amorphous In-Ga-O with In:Ga = 1:1, O atom (neighbours Ga at 1.89 Å (which has 4 O), Ga at 2.09 Å (5 O), In at 2.16 Å (6 O), In at 2.21 Å (5 O)), defect-free, quenched sample 3, 1 eV broadening, energy scale calibrated to ZnO's measured peak by r2SCAN with half a core hole (remark: not checked against measurements; a learned potential made the glass) → σ_peak (O K-edge absorption, 1st of 4 peaks) 0.87 Mb, absolute height of the 2nd of 4 peaks in the oxygen K-edge absorption spectrum 0.94 Mb, oxygen K-edge X-ray absorption cross section at peak 3 of 4 1.11 Mb, O K-edge absorption cross section at the 4th of 4 peaks 0.44 Mb
amorphous InGaZnO4, O atom (neighbours Ga at 1.85 Å (which has 4 O), In at 2.10 Å (5 O), In at 2.14 Å (5 O)), defect-free, quenched sample 4, 1 eV broadening, energy scale calibrated to ZnO's measured peak by r2SCAN with half a core hole (remark: not checked against measurements; a learned potential made the glass) → O K-edge XAS cross section at the maximum of the sole peak 1.13 Mb